First-principles data

Task: estimate the r²SCAN+rVV10 result for rhombohedral YBiO3 (No. 161).
Answer: net magnetic moment 0.00 μB per atom

Task: estimate the r²SCAN+rVV10 result for tetragonal RbTlS4 (No. 125).
Answer: net magnetic moment 0.00 μB per atom

Q: What does r²SCAN+rVV10 give for monoclinic Sc3In2Te6 (No. 12)?
A: The net magnetic moment is 0.00 μB per atom.

Q: What does DFT-LDA give for tetragonal SrGdBi (No. 139) (remark: the magnetic order is undecided)?
A: The net magnetic moment is 2.52 μB per atom.

Q: What does r²SCAN give for monoclinic Sc4N3 (No. 12)?
A: The net magnetic moment is 0.00 μB per atom.

Q: What does r²SCANh give for rhombohedral Ca8In16O31S (No. 160)?
A: The net magnetic moment is 0.00 μB per atom.

Q: What does r²SCANh give for Ga2SbP (I-42d)?
A: The net magnetic moment is 0.00 μB per atom.

Task: estimate the r²SCAN result for Sr24Nb15SbO64 (R3m).
Answer: net magnetic moment 0.00 μB per atom